Computed values

| Formula | System | Method | Remark | Principal ²⁷Al hyperfine value (smallest in size) [MHz] | Principal ²⁷Al hyperfine value (middle in size) [MHz] | Principal ²⁷Al hyperfine value (largest in size) [MHz] |
|---|---|---|---|---|---|---|
| α-alumina | O vacancy neighboring La substituting for Al (V$_{O}$–La$_{Al}$), charge -1, spin 1/2, about C1 symmetry, nucleus: Al with 5 O at 1.87 to 2.06 Å, 2.96 Å from the atom with the most spin | HSE06 | the isotropic part lacks core polarization | -42.3 | -45.9 | -49.1 |